r²SCAN+rVV10 predicts that a free-standing ZrO₂ slab (parent phase: polar orthorhombic Pca21, orientation: (001), cation layers: 6) (polar axis along c, 1×2 supercell (53 Å²) with 2 OH⁻ adsorbed on the positive surface and 2 H⁺ on the negative, 1 Si substituting for Zr in the positive surface's outermost cation layer) (remark: this method missed its lab check) has a dopant segregation energy referenced to the film's central layers (negative when segregation is favoured) of -1.124 eV per Si.